Calculated properties

When an interstitial O2 molecule in amorphous In-Ga oxide (In:Ga = 1:1) (at a site beside a void where it rests at charge 0 as a triplet O2 molecule, with O bonded to no metal, and O bonded to no metal, Fermi level at the conduction band minimum, against O2 gas) is calculated with HSE06 (remark: a learned potential made the glass; not checked against measurements, and a related check on crystals missed; without dispersion; one site in one model; includes a lasting rearrangement of the glass), the formation energy (charge -2) is -0.56 eV.
We ran rev-vdW-DF2 on Hf(HI)(NH)I₂ on Hf/N-terminated HfN(100) (remark: this method missed its lab check; the program warned about an electronic state) and found that its formation energy (against Hf(s), HI(g), NH3(g) and H2(g)) is -6.75 eV.
When F on O's site in amorphous In-Ga oxide (In:Ga = 2:1) (at an O site originally bonded to Ga at 1.83 Å, In at 2.03 Å, In at 2.11 Å, Fermi level at the conduction band minimum, against ½F2 and ½O2) is calculated with HISS (remark: a learned potential made the glass; not checked against measurements; one site in one model), the formation energy (charge +1) is -0.59 eV.
We ran r²SCAN+rVV10//rev-vdW-DF2 on MoH2(EtCp) adsorbed on Mo(110) (remark: the same calculation in rev-vdW-DF2 missed its lab check) and found that its formation energy (against Mo(s), CH4(g) and H2(g)) is 4.83 eV.
We ran HSE06 (relaxed in HSE06) on O_i in amorphous In₂O₃ (at a site where it rests at charge 0 as a peroxide ion, with O bonded to In at 2.17 Å, In at 2.46 Å, In at 2.46 Å, and O bonded to In at 2.12 Å, In at 2.22 Å, Fermi level at the conduction band minimum, against ½O2) (remark: a learned potential made the glass; not checked against measurements, and a related check on crystals missed; one site in one model; includes a lasting rearrangement of the glass) and found that its formation energy (charge 0) is 0.87 eV, its formation energy (charge -1) is 0.95 eV and its formation energy (charge -2) is 0.12 eV.
We ran HISS on N-doped amorphous In-Zn-O (one N_O, In:Zn = 2:1) (averaged over sites, Fermi level at EC, chemical potentials from ½N₂ and ½O₂) (remark: a learned potential made the glass; not checked against measurements, and a related check on crystals missed; a single hole may be bound too weakly) and found that its formation energy (charge 0) is 4.83 eV.
We ran optB88-vdW//rev-vdW-DF2 on CoH(PF₃) on Co/Si-terminated CoSi(100) (remark: the same calculation in rev-vdW-DF2 missed its lab check) and found that its formation energy (against Co(s), HF(g), PH3(g) and H2(g)) is -2.95 eV.
When AlH(CH₃)₂Cl on Al-terminated Al₃Ta(110) is calculated with RPBE//rev-vdW-DF2 (remark: the same calculation in rev-vdW-DF2 missed its lab check), the formation energy (against Al(s), CH4(g), HCl(g) and H2(g)) is -0.53 eV.
When Ni(PF₃)₃ on Al/Ni-terminated NiAl(110) is calculated with r²SCAN+rVV10//rev-vdW-DF2 (remark: the same calculation in rev-vdW-DF2 missed its lab check), the formation energy (against Ni(s), HF(g), PH3(g) and H2(g)) is -7.45 eV.
We ran HISS on interstitial Cl in non-crystalline In-Ga oxide of metal ratio In:Ga = 1:2 (where at charge -1 it settles as chloride, Cl forming a 2.47 Å bond to Ga and a 2.50 Å bond to In, Fermi level at the bottom of the conduction band, ½Cl₂ as the reference state) (remark: a learned potential made the glass; not checked against measurements; one site in one model) and found that its formation energy (charge -1) is -0.92 eV.
When interstitial hydrogen near the interfaces of SiO₂ on the polar basal faces of 4H-SiC (4.1 Å into the amorphous SiO2 from interface 2, the C face, (000-1), of 4H-SiC against SiO2, bonded to 1 O at charge +1, bonded to 1 Si at charge -1, Fermi level at the VBM of 4H-SiC, against H2 molecules) is calculated with r²SCAN (remark: one site in one model; not checked against measurements), the formation energy (charge +1) is -0.26 eV, the formation energy (charge 0) is 2.27 eV and the formation energy (charge -1) is 3.99 eV.
We ran rev-vdW-DF2 on W(CO)₄* on W(110) (remark: this method missed its lab check) and found that its formation energy (against W(s), CH4(g), H2O(g) and H2(g)) is 3.88 eV.